Simulation summary

Task: estimate the DD-PBE0 on HSE06 geometries result for the (F_O + V_O) complex in ZrSiO₄ (zirconium silicate) (space group No. 141) (charge 0, spin 1/2, about Cs symmetry, nucleus: Zr with 7 O at 2.10 to 2.29 Å, 3.01 Å from the atom with the most spin) (remark: not checked against measurements; this charge is never the stable one).
Answer: quadrupole coupling eQVzz/h of ⁹¹Zr -29.3 MHz

Task: estimate the PBEsol on HSE06 geometries result for an Ir_Zr center in monoclinic zirconia (space group No. 14) (charge 0, spin 1/2, about C1 symmetry, nucleus: Zr with 7 O at 2.05 to 2.26 Å, 3.2 Å from the atom with the most spin) (remark: not checked against measurements).
Answer: quadrupole coupling eQVzz/h of ⁹¹Zr -19.1 MHz

Task: estimate the PBEsol on HSE06 geometries result for the (Ga_Hf + La_Hf) complex in ordered Hf₀.₅Zr₀.₅O₂ (space group No. 7) (polar orthorhombic phase, Hf and Zr in alternate (001) planes, charge -1, spin 1/2, about C1 symmetry, nucleus: Zr with 7 O at 2.05 to 2.32 Å, 2.15 Å from the atom with the most spin) (remark: this charge is never the stable one).
Answer: quadrupole coupling eQVzz/h of ⁹¹Zr 25.9 MHz and net spin on the atom (in its Voronoi cell) 0.008 electrons

Q: What does PBEsol on HSE06 geometries give for Zn on Al's site next to Zr on Al's site in wurtzite AlN (space group P63mc) (charge +1, spin 1/2, about Cs symmetry, nucleus: Zr with 5 N at 2.03 to 2.93 Å, part of the defect, 4.98 Å from the atom with the most spin)?
A: The quadrupole coupling eQVzz/h of ⁹¹Zr is -15.4 MHz and the net spin on the atom (in its Voronoi cell) is 0.006 electrons.

Task: estimate the DD-PBE0 on HSE06 geometries result for the (Zr_Hf + Hᵢ) complex in monoclinic hafnium oxide (charge 0, spin 1/2, about C1 symmetry, nucleus: Zr with 7 O at 2.14 to 2.25 Å and 1 H at 2.34 Å, part of the defect and with the most spin) (remark: not checked against measurements; this charge is never the stable one).
Answer: quadrupole coupling eQVzz/h of ⁹¹Zr 18.7 MHz